{"compound": "bare Pt(111) surface", "system": "MoO2Cl2 adsorbed on a full inhibitor layer of pyridine (bound by pyridine → C5H4N* + ½ H2; 4.2 per nm²), less one molecule per cell,, 1.67 nm² cell", "method": "r2SCAN+rVV10", "shortest adsorbate–surface Mo–Pt distance (Mo of the adsorbate, Pt of the surface) [angstrom]": 2.55, "shortest adsorbate–surface O–Pt distance (O of the adsorbate, Pt of the surface) [angstrom]": 2.07, "height of the precursor Mo atom above the topmost heavy atom of the undisturbed layer [angstrom]": -1.9, "net QTAIM (Bader) charge of the adsorbed species [e]": -0.70}